{"formula": "GaAlPSb", "sg": "Pmm2, no. 25", "xc": "r2SCAN", "harmonic mean of the directional hole effective masses [m_0]": 0.196}
{"formula": "NaLi2AgI4", "sg": "I-42m, no. 121", "xc": "r2SCAN+D4", "harmonic mean of the directional hole effective masses [m_0]": 1.083}
{"formula": "MgCu2SiSTe3", "sg": "Cm, no. 8", "xc": "PBEsol", "harmonic mean of the directional hole effective masses [m_0]": 0.292}
{"formula": "Li2YLuSeS3", "sg": "Pm, no. 6", "xc": "LDA", "harmonic mean of the directional hole effective masses [m_0]": 0.795}
{"formula": "Mg4AlGa3As4O4", "sg": "P1", "xc": "r2SCAN", "harmonic mean of the directional hole effective masses [m_0]": 1.791, "maximum zone-centre vibrational frequency of the computational cell [cm-1]": 604.1, "MgGaAsO–MgAlAsO mixing energy (Pca21 endmembers as reference) [meV/atom]": 0.520}
{"formula": "MgHgO2", "sg": "P63/mmc", "xc": "PBEsol", "harmonic mean of the directional hole effective masses [m_0]": 1.361, "G_Hill [GPa]": 28.92, "polycrystalline Young's modulus (Hill) [GPa]": 79.44, "C11 [GPa]": 146.0, "C12 [GPa]": 49.51, "C13 [GPa]": 58.35}
{"formula": "Pb3HgSn2S6", "sg": "C2/m, no. 12", "xc": "r2SCAN", "harmonic mean of the directional hole effective masses [m_0]": 0.166}
{"formula": "CdAl2Te2Se2", "sg": "C2, no. 5", "xc": "r2SCAN", "remark": "doubtful", "harmonic mean of the directional hole effective masses [m_0]": 0.417}
{"formula": "Ba2MnH7", "sg": "Cm", "xc": "r2SCAN", "harmonic mean of the directional hole effective masses [m_0]": 6.125, "G_Hill [GPa]": 13.33, "polycrystalline Young's modulus (Hill) [GPa]": 36.07, "ν (Hill average)": 0.353, "longitudinal wave velocity of the polycrystalline aggregate [km/s]": 3.721}
{"formula": "Hg2Cd2Se2TeS", "sg": "P1, no. 1", "xc": "r2SCAN+D3(BJ)", "harmonic mean of the directional hole effective masses [m_0]": 0.098}
{"formula": "Ba4H4At3I", "sg": "I4mm, no. 107", "xc": "TASK", "harmonic mean of the directional hole effective masses [m_0]": 0.686}
{"formula": "YAlO2S", "sg": "P4mm, no. 99", "xc": "LMBJ", "remark": "doubtful", "harmonic mean of the directional hole effective masses [m_0]": 1.012}